Simulation summary

Within r2SCAN+rVV10, β-Ta2N(10-10) on top of tetragonal Hf2Si(101) is found to have a work of separation of 4.08 J/m^2, a shortest nearest-neighbour distance across the interface of 2.20 angstrom and a contact potential difference V_CPD of 0.73 eV.
Within r²SCAN, YIn3 on 3C-SiC(100) is found to have an interfacial energy γ of 1.74 J/m^2.
tetragonal CuMnAs(001) on top of chalcopyrite CuAlTe2(001) was studied in r2SCAN+rVV10, where its shortest nearest-neighbour distance across the interface equals 2.41 angstrom and its interfacial dipole shift equals -0.95 eV.
TiSi2(001) (Fddd) on top of trigonal CaMg2N2(0001) was studied in r2SCAN+rVV10 (remark: this method failed a lab check: work of separation), where its work of separation equals 1.28 J/m^2.
the AlxGa1−xAs (x = 0.1875)/AlAs1−xPx (x = 0.1875) heterojunction, coherently strained to (001)-oriented AlAs0.8125P0.1875 was studied in HSE06 with spin–orbit coupling, where its CBO (second layer − the first layer) equals -0.149 eV, its VBO (first layer − the second layer) equals 0.579 eV, its calculated energy gap of the first layer equals 1.562 eV and its calculated energy gap of the second layer equals 1.992 eV.
P4/mmm BaNb4O6(001) on Fm-3m Co2FeAl(100) was studied in r2SCAN+rVV10, where its work of separation equals 3.38 J/m^2, its shortest nearest-neighbour distance across the interface equals 2.04 angstrom and its contact potential difference V_CPD equals -1.63 eV.
Within r²SCAN, SiO2(amorphous)/HfO2(largely crystalline) with a layer of 50% Gd–50% Y mixed oxide (remark: a learned potential made the glass) is found to have a gate threshold voltage shift of -0.500 V, a thickness increase of 2.609 angstrom and an energy per cation relative to the crystalline oxide of -0.080 eV.
Sc3In on Si(110) was studied in r2SCAN with HSE06 band edges (remark: this method failed its lab check), where its electron barrier height equals 0.27 eV and its hole barrier height equals 0.85 eV.
Nb on CdSe(000-1) was studied in r2SCAN with HSE06 band edges (remark: this method failed a lab check: a barrier's change between two contacts on one III–V crystal; this method failed a lab check: a barrier's change between two nitrides or other such compounds on Si or Ge), where its electron barrier height equals 0.04 eV and its hole barrier height equals 1.37 eV.
Within r2SCAN+rVV10, rutile IrO2(100) on top of tetragonal BaSrTi2O6(100) [perovskite (110)] is found to have a shortest nearest-neighbour distance across the interface of 1.97 angstrom and an interfacial dipole shift of 1.68 eV.
Within r2SCAN+rVV10, hexagonal Ti(10-11) on top of rhombohedral MgB9N(0001) is found to have a shortest nearest-neighbour distance across the interface of 2.18 angstrom and an interfacial dipole shift of 0.26 eV.
Within r²SCAN, interstitial Cl at the Sc3Si5(11-20)/Si(001) interface (2D concentration of 1.12×10¹⁴ atoms per cm²) (remark: another sort of site lies lower; a lone dopant may differ; an idealized interface; this method failed its lab check) is found to have an E(interstitial in Si interior) − E(main interface site) of 3.41 eV, an energy difference, interfacial interstitial minus principal interface site of 0.00 eV, a ΔE(X_Si, interface) vs. main interface site of -0.80 eV, a substitutional impurity energy on the silicon site in the bulk region of Sc3Si5, referenced to the principal interface site of 0.56 eV and an energy of an interstitial in bulk Sc3Si5 relative to the main interface site of 1.54 eV.
Within r²SCAN, amorphous SiO2/largely crystalline HfO2 with an oxide layer of 75% B and 25% Ba (remark: a learned potential made the glass) is found to have a gate threshold voltage shift of -0.662 V, a thickness increase of 2.467 angstrom and an energy per cation relative to the crystalline oxide of -0.534 eV.
tetragonal MoO2(001) on top of rhombohedral NaYS2(10-14) was studied in r2SCAN+rVV10 (remark: this method failed a lab check: work of separation), where its work of separation equals 0.89 J/m^2.
crystalline NbTiC2 on an amorphous HfO2 substrate, with 4.5 O/nm² at the interface was studied in r²SCAN (remark: a learned potential made the glass; this method failed its lab check), where its EWF equals 3.779 eV.
Within r2SCAN+rVV10 with HSE06 band edges, monolayer HfS2 on Bi(0001) (remark: this method failed a lab check: a barrier's change between two contacts, against spectra) is found to have an electron barrier height of 0.228 eV and a hole barrier height of 1.825 eV.
Within r2SCAN+rVV10, cubic BaF2(111) on top of graphene (remark: an idealized interface; this method failed its lab check) is found to have a relaxed-ion inverse interface capacitance of 4.8 m²/F and an interface contribution to EOT (relaxed ions) of 1.7 angstrom.
β-Mo2N(001) on top of rhombohedral CaSnF6(11-20) was studied in r2SCAN+rVV10 with HSE06 band edges (remark: this method failed a lab check: a barrier's change between two metals on one substrate), where its electron barrier height equals 1.67 eV and its hole barrier height equals 6.30 eV.
Zr2Pd on SiGe(110) was studied in r2SCAN with HSE06 band edges (remark: this method failed its lab check), where its electron barrier height equals 0.60 eV and its hole barrier height equals 0.44 eV.
Within r2SCAN+rVV10, Pm-3m NbIr3(111) on Pnma SnSe(100) is found to have a shortest nearest-neighbour distance across the interface of 2.44 angstrom and an interfacial dipole shift of 1.41 eV.
R-3c TeO3(10-11) on Pnma SrCaSi(100) was studied in r2SCAN+rVV10 with HSE06 band edges, where its VBO (film − the substrate) equals -2.17 eV and its CBO (film − the substrate) equals 0.14 eV.
Nb4N5 on InGaP2(001) was studied in r²SCAN, where its interfacial energy γ equals 1.58 J/m^2.
TiSi2(010) (Fddd) on top of rhombohedral InGaZnO4(11-20) was studied in r2SCAN+rVV10, where its shortest nearest-neighbour distance across the interface equals 1.64 angstrom and its interfacial dipole shift equals 0.00 eV.
Within r2SCAN+rVV10, perovskite YScO3(100) on top of cubic GaN(110) is found to have a work of separation of 2.18 J/m^2, a shortest nearest-neighbour distance across the interface of 1.85 angstrom and an interfacial dipole shift of -1.07 eV.